DFT results

formula  case  theory  remark  result
aqueous oxidation of the Ge-Ge bond of Ge(OGeH3)2(GeH3)-GeH3 (a cluster model of germanium under its native oxide) by HO2⁻  3 extra explicit H2O, [etchant] = 1 M, multistep oxidation pathway  ωB97M-V/C-PCM//B3LYP-D4  this method missed its lab check  Gibbs free energy of association of the separated reactants into the reactant complex at 25 °C 32.4 kJ/mol; Gibbs energy of the addition intermediate at 25 °C measured from the isolated reactants 2.3 kJ/mol; G(TS2) − G(separated reactants) at 25 °C (TS2: Ge–O formation, Ge–Ge and O–O cleavage) 58.5 kJ/mol; G(product complex) − G(separated reactants) at 25 °C -361.9 kJ/mol
aqueous cleavage of the Si-N bond of Si(OPO(OH)2)(OH)2-NHSiH3 (a cluster model of nitride in phosphoric acid) by water (helped by NH3)  3 additional explicit H₂O, etchant at 1 mol L⁻¹, associative reaction path  r2SCAN-D4/SMD//B3LYP-D4  this method missed its lab check  Gibbs free energy of association of the separated reactants into the reactant complex at 25 °C -68.9 kJ/mol; free energy of TS1 (Si–O formation with H transfer) relative to the isolated reactants at 25 °C -15.1 kJ/mol; Gibbs energy of the addition intermediate at 25 °C measured from the isolated reactants -58.1 kJ/mol; Gibbs energy of the Si–N cleavage transition state (TS2) at 25 °C measured from the reactants at infinite separation -53.2 kJ/mol; G(product complex) − G(separated reactants) at 25 °C -99.4 kJ/mol
the aqueous cleavage of the Hf-N bond of HfF3-NH2 (a cluster model of the oxidised surface of a nitride of Hf) by acid hydrolysis with H3O⁺  3 further explicit waters, etchant at 1 mol/L, hydrolysis  r2SCAN-D4/SMD//B3LYP-D4  this method missed its lab check; includes the metal's uptake of water; the metal may hold too few waters  Gibbs free energy of association of the separated reactants into the reactant complex at 25 °C -161.5 kJ/mol; transition-state Gibbs energy measured from the separated reactants, for breaking of the Hf-N bond and transfer of H, 25 °C -116.0 kJ/mol; G(product complex) − G(separated reactants) at 25 °C -179.5 kJ/mol
GaCl2(H2O)-NHGa(OH)2(H2O) + H2O2(aq) Ga-N bond-cleavage step without O-O scission, on a cluster model of GaN  3 additional explicit waters, etchant concentration 1 mol/L, via initial coordination of the entering group to the metal  PBE0-D3(BJ)/SMD//B3LYP-D4  this method missed its lab check; includes the metal's uptake of water; the metal may hold too few waters; forms with a further bridge, which can be much lower, were left out  Gibbs free energy of association of the separated reactants into the reactant complex at 25 °C -2.2 kJ/mol; free energy of TS1 (Ga–O formation with H transfer) relative to the isolated reactants at 25 °C 31.9 kJ/mol; relative free energy of the pre-cleavage intermediate carrying a new non-aqua ligand on the metal (25 °C, sum of isolated reactants set to zero) -4.8 kJ/mol; Gibbs energy of the Ga–N cleavage transition state (TS2) at 25 °C measured from the reactants at infinite separation 78.3 kJ/mol; G(product complex) − G(separated reactants) at 25 °C -9.5 kJ/mol
Al–N bond cleavage in Al(OH)2(H2O)-NHAl(OH)2(H2O) (AlN cluster model) by two HF molecules in aqueous solution  1 M pre-complexed etchant, +3 explicit H2O, new metal-ligand bond forms first  LC-ωPBE-D3(BJ)/SMD//B3LYP-D4  this method missed its lab check; includes the metal's uptake of water; the metal may hold too few waters; forms with a further bridge, which can be much lower, were left out  Gibbs free energy of association of the separated reactants into the reactant complex at 25 °C -39.7 kJ/mol; free energy of the Al–F bond-forming transition state TS1 relative to the isolated reactants at 25 °C -20.5 kJ/mol; Gibbs free energy of the first intermediate (bond intact, new non-water ligand on the metal) relative to the separated reactants at 25 °C -73.6 kJ/mol; ΔG‡(TS2) with respect to the separated reactants for Al–F bond formation at 25 °C -39.4 kJ/mol; G(product complex) − G(separated reactants) at 25 °C -129.1 kJ/mol
wet-etch step in which aqueous F⁻ together with NH4⁺ breaks the Si-N bond of Si(CH3)2(NH2)-NHSiH3 (cluster model for SiCN)  3 extra explicit H2O, [preassociated etchant] = 1 M, associative mechanism  r2SCAN-D4/SMD//B3LYP-D4  this method missed its lab check  Gibbs free energy of association of the separated reactants into the reactant complex at 25 °C 13.6 kJ/mol; free energy of TS1 (Si–F formation with H transfer) relative to the isolated reactants at 25 °C 56.5 kJ/mol; Gibbs energy of the addition intermediate at 25 °C measured from the isolated reactants 39.3 kJ/mol; G(product complex) − G(separated reactants) at 25 °C -24.6 kJ/mol
reaction [In(OH)3–OSi(OH)3]⁻(aq) + H3PO4(aq) (In–O cleavage, In silicate cluster model)  3 additional explicit waters, etchant concentration 1 mol/L, via initial coordination of the entering group to the metal  r2SCAN-D4/SMD//B3LYP-D4  this method missed its lab check; includes the metal's uptake of water; the metal may hold too few waters; forms with a further bridge, which can be much lower, were left out  Gibbs free energy of association of the separated reactants into the reactant complex at 25 °C -74.8 kJ/mol; Gibbs energy of the first transition state relative to the separated reactants (In-O forms and In-O breaks, 25 °C) -53.8 kJ/mol; G(product complex) − G(separated reactants) at 25 °C -77.2 kJ/mol
Si-Ge oxidation reaction of Si(OH)3-Ge(SiH3)3 (a molecular model of SiGe) with aqueous peroxyacetic acid  3 extra explicit H2O, [etchant] = 1 M, multistep oxidation pathway  ωB97M-V/C-PCM//B3LYP-D4  this method missed its lab check  Gibbs free energy of association of the separated reactants into the reactant complex at 25 °C 21.3 kJ/mol; free energy of TS1 (Si–O formation with H transfer) relative to the isolated reactants at 25 °C 80.8 kJ/mol; Gibbs energy of the addition intermediate at 25 °C measured from the isolated reactants 66.0 kJ/mol; Gibbs free energy of TS2 (Ge–O bond formation, Si–Ge and O–O bond cleavage) relative to the separated reactants at 25 °C 77.9 kJ/mol; G(product complex) − G(separated reactants) at 25 °C -434.4 kJ/mol
aqueous Si(OH)3-N(CH3)SiH3 + H3PO4 reaction (Si–N cleavage, SiCN cluster model)  3 additional explicit H₂O, etchant at 1 mol L⁻¹, associative reaction path  ωB97M-V/SMD//B3LYP-D4  this method missed its lab check  Gibbs free energy of association of the separated reactants into the reactant complex at 25 °C 12.9 kJ/mol; free energy of the Si–O bond-forming transition state TS1 relative to the isolated reactants at 25 °C 31.6 kJ/mol; Gibbs energy of the addition intermediate at 25 °C measured from the isolated reactants -3.5 kJ/mol; G(product complex) − G(separated reactants) at 25 °C -52.1 kJ/mol
aqueous cleavage of the Ge-O bond of Ge(GeH3)3-OH (a cluster model of germanium) by acid hydrolysis with H3O⁺  3 additional explicit H₂O, etchant at 1 mol L⁻¹, associative reaction path  PBE0-D3(BJ)/SMD//B3LYP-D4  this method missed its lab check  Gibbs free energy of association of the separated reactants into the reactant complex at 25 °C 11.2 kJ/mol; free energy of TS1 (Ge–O formation with H transfer) relative to the isolated reactants at 25 °C 28.9 kJ/mol; Gibbs energy of the addition intermediate at 25 °C measured from the isolated reactants 19.1 kJ/mol; G(product complex) − G(separated reactants) at 25 °C 9.1 kJ/mol
wet-etch reaction in which aqueous F⁻ breaks the Si-Si bond of silicon modeled as a SiH(SiH3)2-SiH3 cluster  4 additional explicit H₂O, etchant at 1 mol L⁻¹, associative reaction path  LC-ωPBE-D3(BJ)/SMD//B3LYP-D4  this method missed its lab check  Gibbs free energy of association of the separated reactants into the reactant complex at 25 °C 28.6 kJ/mol; free energy of the Si–F bond-forming transition state TS1 relative to the isolated reactants at 25 °C 67.3 kJ/mol; ΔG of the first intermediate (adduct) vs. separated reactants at 25 °C 61.9 kJ/mol; ΔG(IM2) relative to isolated reactants (bond cleaved, new group on central atom, T = 25 °C) 124.3 kJ/mol; INT3 free energy at 25 °C referenced to infinitely separated reactants (after bond scission, with a new group on the reaction center) 128.0 kJ/mol; Gibbs free energy of the fourth transition state (H transfer) relative to the separated reactants at 25 °C 124.0 kJ/mol
aqueous In(OH)F(H2O)-NHIn(OH)2(H2O) + HF reaction (In–N cleavage, InN cluster model)  3 additional explicit waters, etchant concentration 1 mol/L, via initial coordination of the entering group to the metal  ωB97M-V/C-PCM//B3LYP-D4  this method missed its lab check; includes the metal's uptake of water; the metal may hold too few waters; forms with a further bridge, which can be much lower, were left out  Gibbs free energy of association of the separated reactants into the reactant complex at 25 °C -86.2 kJ/mol; free energy of the In–F bond-forming transition state TS1 relative to the isolated reactants at 25 °C -61.8 kJ/mol; relative free energy of the pre-cleavage intermediate carrying a new non-aqua ligand on the metal (25 °C, sum of isolated reactants set to zero) -100.1 kJ/mol; G(product complex) − G(separated reactants) at 25 °C -110.5 kJ/mol
aqueous oxidation of the Si-H bond of Si-H at a corner of a ten-atom cage cut from silicon and capped with H, as on a (111) face (a cluster model of silicon) by H2O2 with HCl  microsolvated by 3 additional waters, 1 M etchant with its components preassociated, oxidation in a single step  PBE0-D3(BJ)/SMD//B3LYP-D4  this method missed its lab check  Gibbs free energy of association of the separated reactants into the reactant complex at 25 °C 33.8 kJ/mol; GTS − ΣG(isolated reactants) (25 °C, Si-O and H-O formed, Si-H and O-O cleaved, 2 H transferred) 114.4 kJ/mol; G(product complex) − G(separated reactants) at 25 °C -393.6 kJ/mol
cleavage of the Si–N bond of the silicon nitride cluster model Si(NH2)2F-NHSiH3 by H3PO4 in aqueous solution  6 additional explicit H₂O, etchant at 1 mol L⁻¹, associative reaction path  ωB97M-V/C-PCM//B3LYP-D4  this method missed its lab check  Gibbs free energy of association of the separated reactants into the reactant complex at 25 °C 28.2 kJ/mol; free energy of the Si–O bond-forming transition state TS1 relative to the isolated reactants at 25 °C 32.2 kJ/mol; ΔG of the first intermediate (adduct) vs. separated reactants at 25 °C -17.9 kJ/mol; Gibbs free energy of the second transition state (H transfer) relative to the separated reactants at 25 °C -5.4 kJ/mol; Gibbs free energy of the second intermediate (adduct) relative to the separated reactants at 25 °C -39.9 kJ/mol; free energy of the Si–O bond-forming transition state TS3 relative to the isolated reactants at 25 °C -1.1 kJ/mol
aqueous oxidation of the Si-As bond of SiF3-AsH2 (a cluster model of arsenic-doped silicon) by H2O2  3 extra explicit H2O, [etchant] = 1 M, multistep oxidation pathway  LC-ωPBE-D3(BJ)/SMD//B3LYP-D4  this method missed its lab check  Gibbs free energy of association of the separated reactants into the reactant complex at 25 °C 36.2 kJ/mol; free energy of TS1 (Si–O formation with H transfer) relative to the isolated reactants at 25 °C 38.5 kJ/mol; Gibbs energy of the addition intermediate at 25 °C measured from the isolated reactants 33.3 kJ/mol; free energy of the second transition state (formation of the As-O bond, cleavage of the Si-As and O-O bonds and hydrogen transfer) with respect to the isolated reactants at 25 °C 85.0 kJ/mol; G(product complex) − G(separated reactants) at 25 °C -377.7 kJ/mol
the aqueous cleavage of the Si-O bond of Si(OH)3-OSO2OH (a cluster model of SiO2 in sulfuric acid) by HO2⁻ (keeping its O-O bond)  3 further explicit waters, etchant at 1 mol/L, associative path  LC-ωPBE-D3(BJ)/SMD//B3LYP-D4  this method missed its lab check  Gibbs free energy of association of the separated reactants into the reactant complex at 25 °C -126.1 kJ/mol; free energy of the Si–O bond-forming transition state TS1 relative to the isolated reactants at 25 °C -87.2 kJ/mol; ΔG of the first intermediate (adduct) vs. separated reactants at 25 °C -92.3 kJ/mol; Gibbs free energy of TS2 (2 H transfers) relative to the separated reactants at 25 °C -90.4 kJ/mol; Gibbs free energy of the second intermediate (adduct) relative to the separated reactants at 25 °C -91.1 kJ/mol; Gibbs free energy change from the isolated reactants to transition state 3 (silicon–oxygen bond scission) at 25 °C -79.8 kJ/mol
Ga–O bond scission in Ga(OH)F(H2O)-OGa(OH)2(H2O), a molecular model of Ga2O3, via acidic hydrolysis with H3O⁺ in water  with 3 extra water molecules treated explicitly, 1 mol L⁻¹ etchant, via hydrolysis  PBE0-D3(BJ)/SMD//B3LYP-D4  this method missed its lab check; includes the metal's uptake of water; the metal may hold too few waters; forms with a further bridge, which can be much lower, were left out  Gibbs free energy of association of the separated reactants into the reactant complex at 25 °C -26.6 kJ/mol; ΔG‡ (Ga–O cleavage, 25 °C, vs. separated reactants) 19.7 kJ/mol; G(product complex) − G(separated reactants) at 25 °C -16.8 kJ/mol
Si-Sn oxidation reaction of SiH3-SnH3 (a molecular model of SiGeSn) with aqueous peroxyacetic acid  3 extra explicit H2O, [etchant] = 1 M, multistep oxidation pathway  PBE0-D3(BJ)/SMD//B3LYP-D4  this method missed its lab check  Gibbs free energy of association of the separated reactants into the reactant complex at 25 °C 24.1 kJ/mol; Gibbs energy of the addition intermediate at 25 °C measured from the isolated reactants 80.5 kJ/mol; free energy of the second transition state (formation of the Sn-O bond, cleavage of the Si-Sn and O-O bonds and hydrogen transfer) with respect to the isolated reactants at 25 °C 95.1 kJ/mol; G(product complex) − G(separated reactants) at 25 °C -385.5 kJ/mol
breaking of the Zr-O bond in a cluster model of ZrO2, Zr(OH)3-OZr(OH)3, on reaction with F⁻ in the aqueous phase  3 additional explicit waters, etchant concentration 1 mol/L, via initial coordination of the entering group to the metal  r2SCAN-D4/SMD//B3LYP-D4  this method missed its lab check; includes the metal's uptake of water; the metal may hold too few waters; forms with a further bridge, which can be much lower, were left out  Gibbs free energy of association of the separated reactants into the reactant complex at 25 °C -42.3 kJ/mol; free energy of the Zr–F bond-forming transition state TS1 relative to the isolated reactants at 25 °C -27.2 kJ/mol; relative free energy of the pre-cleavage intermediate carrying a new non-aqua ligand on the metal (25 °C, sum of isolated reactants set to zero) -97.8 kJ/mol; Gibbs energy of the Zr–O cleavage transition state (TS2) at 25 °C measured from the reactants at infinite separation -51.4 kJ/mol
the aqueous cleavage of the Si-O bond of Si(OH)3-OB(OH)3⁻ (a cluster model of borosilicate glass) by HF2⁻ with NH4⁺  3 further explicit waters, etchant at 1 mol/L, its parts already together, associative path  ωB97M-V/SMD//B3LYP-D4  this method missed its lab check  Gibbs free energy of association of the separated reactants into the reactant complex at 25 °C 4.2 kJ/mol; free energy of the Si–F bond-forming transition state TS1 relative to the isolated reactants at 25 °C 43.3 kJ/mol; ΔG of the first intermediate (adduct) vs. separated reactants at 25 °C 28.2 kJ/mol; Gibbs free energy of the second transition state (H transfer) relative to the separated reactants at 25 °C 46.5 kJ/mol; Gibbs free energy of the second intermediate (adduct) relative to the separated reactants at 25 °C 14.9 kJ/mol; G(product complex) − G(separated reactants) at 25 °C -2.1 kJ/mol
aqueous Sc-O scission with H2O2 as the etching species (no O-O cleavage, Sc(OH)F(H2O)-OSc(OH)2(H2O) cluster for Sc2O3)  3 additional explicit waters, etchant concentration 1 mol/L, via initial coordination of the entering group to the metal  ωB97M-V/C-PCM//B3LYP-D4  this method missed its lab check; includes the metal's uptake of water; the metal may hold too few waters; forms with a further bridge, which can be much lower, were left out  Gibbs free energy of association of the separated reactants into the reactant complex at 25 °C -100.9 kJ/mol; free energy of the Sc–O bond-forming transition state TS1 relative to the isolated reactants at 25 °C -83.4 kJ/mol; Gibbs free energy of the first intermediate (bond intact, new non-water ligand on the metal) relative to the separated reactants at 25 °C -115.4 kJ/mol; Gibbs free energy of the second intermediate (bond intact, new non-water ligand on the metal) relative to the separated reactants at 25 °C -119.9 kJ/mol; Gibbs free energy change from the isolated reactants to transition state 3 (scandium–oxygen bond scission) at 25 °C -73.4 kJ/mol; G(product complex) − G(separated reactants) at 25 °C -97.5 kJ/mol
F⁻(aq) cleavage of Si-O in Si(CH2OH)(OH)2-OSiH3, a model cluster for a low-k film or a monolayer of silane  3 additional explicit H₂O, etchant at 1 mol L⁻¹, associative reaction path  ωB97M-V/C-PCM//B3LYP-D4  this method missed its lab check  Gibbs free energy of association of the separated reactants into the reactant complex at 25 °C 6.2 kJ/mol; free energy of the Si–F bond-forming transition state TS1 relative to the isolated reactants at 25 °C 28.2 kJ/mol; Gibbs energy of the addition intermediate at 25 °C measured from the isolated reactants 13.4 kJ/mol; Gibbs energy of the Si–O cleavage transition state (TS2) at 25 °C measured from the reactants at infinite separation 50.4 kJ/mol; G(product complex) − G(separated reactants) at 25 °C 22.3 kJ/mol
silicon nitride wet-etch step in which aqueous H3O⁺ breaks the Si-N bond of the model cluster SiF3-N(SiH3)2 by acid hydrolysis  4 additional explicit H₂O, etchant at 1 mol L⁻¹, associative reaction path  ωB97M-V/C-PCM//B3LYP-D4  this method missed its lab check; probably too high, as the hydronium must stay beside the bond  Gibbs free energy of association of the separated reactants into the reactant complex at 25 °C 37.9 kJ/mol; free energy of the Si–O bond-forming transition state TS1 relative to the isolated reactants at 25 °C 56.0 kJ/mol; ΔG of the first intermediate (adduct) vs. separated reactants at 25 °C 58.5 kJ/mol; Gibbs free energy of TS2 (2 H transfers) relative to the separated reactants at 25 °C 63.1 kJ/mol; Gibbs free energy of the second intermediate (adduct) relative to the separated reactants at 25 °C 35.0 kJ/mol; Gibbs free energy change from the isolated reactants to transition state 3 (silicon–nitrogen bond scission) at 25 °C 40.6 kJ/mol
the aqueous cleavage of the Ga-N bond of Ga(OH)F(H2O)-NHGa(OH)2(H2O) (a cluster model of GaN) by water  3 further explicit waters, in pure water, hydrolysis  r2SCAN-D4/SMD//B3LYP-D4  this method missed its lab check; includes the metal's uptake of water; the metal may hold too few waters; forms with a further bridge, which can be much lower, were left out  Gibbs free energy of association of the separated reactants into the reactant complex at 25 °C -14.7 kJ/mol; ΔG‡ (Ga–N cleavage, 25 °C, vs. separated reactants) 39.2 kJ/mol; G(product complex) − G(separated reactants) at 25 °C -30.3 kJ/mol